NbMo2N3 (P-6m2) by SCAN -> DOS near EF (about ±0.4 eV) 0.420 states/eV per atom
orthorhombic Al1 Cu1 Nb2 (Pmmm, orthorhombic), ε_biax = +2% in the (001) plane by rev-vdW-DF2 -> DOS near EF (about ±0.2 eV) 0.691 states/eV per atom, Fermi velocity averaged over the Fermi surface 3.708 10⁵ m/s, direction-averaged in-plane stress σip (positive for tension) 4.065 GPa
cubic Ag1 Pb3 (Pm-3m, cubic) by PBE (remark: doubtful: the k-mesh, or the interpolation on it, may be too coarse) -> DOS near EF (about ±0.2 eV) 0.529 states/eV per atom, Fermi velocity averaged over the Fermi surface 6.688 10⁵ m/s
F1 Y1, two-dimensional crystal by PBEsol -> WF 3.03 eV
trigonal ordered In0.25Ga0.75S (P3m1, trigonal) by rVV10 -> volume 23.5 Å3/atom
hcp Cu by r2SCAN -> DOS near EF (about ±0.2 eV) 0.308 states/eV per atom, Fermi velocity averaged over the Fermi surface 10.11 10⁵ m/s
tetragonal Co2 Nb1 Pt1 (P4/mmm, tetragonal) by r2SCAN -> DOS near EF (about ±0.2 eV) 0.324 states/eV per atom, Fermi velocity averaged over the Fermi surface 3.694 10⁵ m/s, spin polarisation in the vicinity of the Fermi level -45.69 %, maximum atom-resolved spin moment 0.802 Bohr magnetons
orthorhombic ordered SnS0.4Se0.6 (Immm, orthorhombic), external pressure of 0.5 GPa by WC -> volume 25.7 Å3/atom